Crystal, Symmetry, Case, Theory, Remark, Result
CsCl-type rubidium bromide, -, hole carriers, HSE06 with spin–orbit coupling, -, Seebeck coefficient at 600 K (doping 1e+18 per cm³) 839 μV/K; Seebeck coefficient at 600 K (doping 1e+19 per cm³) 641 μV/K; Seebeck coefficient at 600 K (doping 1e+20 per cm³) 443 μV/K; Seebeck coefficient at 600 K (doping 1e+21 per cm³) 250 μV/K
NbP, I41md, holes, r2SCAN with spin–orbit coupling, "The undoped crystal's own electrons and holes change the coefficient by 10 μV/K or more up to 10²⁰ per cm³ at 300 K, up to 10²⁰ at 600 K and up to 10²¹ at 900 K, and the second set's often at heavier doping and lower temperature too. Those values, of which some even have their sign reversed, hang on the overlap, and on giving electrons and holes the same relaxation time. r2SCAN can close a real gap. HSE06 gives these bands no gap", Seebeck coefficient at 600 K (doping 1e+18 per cm³) -13 μV/K; Seebeck coefficient at 600 K (doping 1e+19 per cm³) -11 μV/K; Seebeck coefficient at 600 K (doping 1e+20 per cm³) 17 μV/K; Seebeck coefficient at 600 K (doping 1e+21 per cm³) 64 μV/K
tetragonal GaZrSbO₆, P4₂nm, -, r²SCAN, -, highest polar longitudinal frequency 791 cm-1
Ba2Sn, Pnma, -, HSE06 with spin–orbit coupling, -, "undoped Seebeck coefficient (c, 300 K) -142 μV/K; undoped Seebeck coefficient (c, 600 K) -156 μV/K; undoped Seebeck coefficient (c, 900 K) -193 μV/K"